indium gallium oxide (amorphous, 1 In per 1 Ga), Ga atom (bonded to 4 O at 1.85 to 1.87 Å), non-defective cell, melt-quench realization 5 | r2SCAN (remark: such values missed their lab check; a learned potential made the glass; the sign means little, as η is near 1) | ⁷¹Ga NMR quadrupolar coupling parameter C_Q: -10.4 MHz | quadrupolar asymmetry: 0.97
amorphous form of Ga₂O₃, Ga atom (bonded to 5 O; 3.91 Å from the defect) at an O vacancy (charge 0; the missing O was bonded to 4 Ga; nearest metals Ga at 2.0 Å, Ga at 2.1 Å, Ga at 2.3 Å, Ga at 2.3 Å and Ga at 3.1 Å) | r2SCAN (remark: such values missed their lab check; a learned potential made the glass) | ⁷¹Ga NMR quadrupolar coupling parameter C_Q: -23.2 MHz | quadrupolar asymmetry: 0.62
gallium zinc oxide (amorphous, 2 Ga per 1 Zn), Ga atom (bonded to 4 O; 3.79 Å from the defect) at interstitial H (charge +1; as a hydroxyl; nearest metals Ga at 2.3 Å, Ga at 2.6 Å, Ga at 2.7 Å, Ga at 3.1 Å and Ga at 3.3 Å) | LAK on r²SCAN geometries (remark: such values missed their lab check; a learned potential made the glass; includes a lasting rearrangement of the glass) | ⁷¹Ga NMR quadrupolar coupling parameter C_Q: -15.7 MHz
indium gallium oxide (amorphous, 1 In per 5 Ga), Ga atom (with a share of the trapped electrons; neighbours O at 1.89, 1.91 and 1.92 Å; nearest metal Ga at 2.44 Å; 4.76 Å from the defect) at interstitial H (charge -1; as a hydroxyl; nearest metals Ga at 2.2 Å, In at 2.6 Å, Ga at 2.8 Å, Ga at 2.8 Å and Ga at 3.1 Å) | HSE06 on r²SCAN geometries (remark: such values missed their lab check; a learned potential made the glass; metals trap two of the electrons, and in HSE06 such forms are almost never as stable as charge +1; includes a lasting rearrangement of the glass) | ⁷¹Ga NMR quadrupolar coupling parameter C_Q: -30.8 MHz | quadrupolar asymmetry: 0.16